Task: estimate the PBEsol result for WSe2: monolayer WSe2 with 3 Si added and 2 Se removed, structure a5fb7b.
Answer: total energy change from the initial state 0.79 eV

Q: What does r2SCAN give for gallium-doped GeO2 with a dopant concentration of 10^15.1 cm⁻³, annealed at 950 °C after growth at 950 °C, an anion share of 1 and a hydrogen partial pressure of 10^0 bar (remark: hydrogen from H2 or its compound with the anion, whichever gives it the lower chemical potential; an upper limit)?
A: The log₁₀ of the concentration of compensating charges in cm⁻³ is 12.

Task: estimate the r2SCAN+rVV10 result for the (01-11) surface plane of BaMg2Bi2 intermetallic (space group P-3m1).
Answer: E_surf 0.46 J m⁻²

Q: What does r2SCAN solubility by mass action in a pair-diffusion simulation give for the junction in Si obtained by diffusing P for 0.003 s at 1250 °C from a 20 nm surface layer at 1×10²¹ cm⁻³ into a substrate with 1×10¹⁸ cm⁻³ B?
A: The active dopant conc. (surface) is 33.8 10¹⁹ cm⁻³.